First-principles data

compound	space group	case	method	remark	result
MgAl3	Cmmm	-	PBEsol	-	electronic DOS in a window of about ±0.2 eV centered on the Fermi energy 0.386 states/eV per atom
trigonal GaCCl	P-3m1	-	rev-vdW-DF2	doubtful	electronic DOS in a window of about ±0.2 eV centered on the Fermi energy 0.122 states/eV per atom
tetragonal CeBiSe2Cl2	P4mm	-	PBE+D3(BJ)	-	electronic DOS in a window of about ±0.2 eV centered on the Fermi energy 1.207 states/eV per atom; DOS spin polarization near EF 87.65 %; max. atomic spin moment ms 0.846 μ_B
tetragonal SrCdO2	P4/mmm	-	PBE	doubtful	electronic DOS in a window of about ±0.2 eV centered on the Fermi energy 0.014 states/eV per atom
hexagonal iron monosilicide	P63/mmc	started as NiAs type	PBE	-	electronic DOS in a window of about ±0.2 eV centered on the Fermi energy 0.734 states/eV per atom; Fermi velocity averaged over the Fermi surface 3.739 10⁵ m/s; DOS spin polarization near EF -15.46 %; max. atomic spin moment ms 0.914 μ_B; total-energy difference E − E_P213 165.6 meV atom⁻¹
C11b niobium disilicide	-	-	PBEsol	-	electronic DOS in a window of about ±0.2 eV centered on the Fermi energy 0.312 states/eV per atom; Fermi velocity averaged over the Fermi surface 6.723 10⁵ m/s
delafossite PrCuO2	-	+2% uniaxial strain along [1-100]	PBE	doubtful: the cells may be in different spin or electronic states, so their differences needn't come from the stated change	electronic DOS in a window of about ±0.2 eV centered on the Fermi energy 1.103 states/eV per atom; Fermi velocity averaged over the Fermi surface 0.596 10⁵ m/s; energy difference ΔE with respect to the unstrained lattice 0.736 meV atom⁻¹
hexagonal RuCrCN	P63mc	at 7.5 GPa	LDA	-	electronic DOS in a window of about ±0.2 eV centered on the Fermi energy 0.680 states/eV per atom
orthorhombic YSnGe	Cmcm	-	PBE	-	electronic DOS in a window of about ±0.2 eV centered on the Fermi energy 0.470 states/eV per atom
titanium ditelluride	-	sheet	PBEsol	-	electronic DOS in a window of about ±0.2 eV centered on the Fermi energy 0.465 states/eV per atom
InCuH2O2	C2	-	r²SCAN+D4	-	electronic DOS in a window of about ±0.2 eV centered on the Fermi energy 0.025 states/eV per atom
Ti2NbTa2C5	R3m	-	PBEsol	-	electronic DOS in a window of about ±0.2 eV centered on the Fermi energy 0.320 states/eV per atom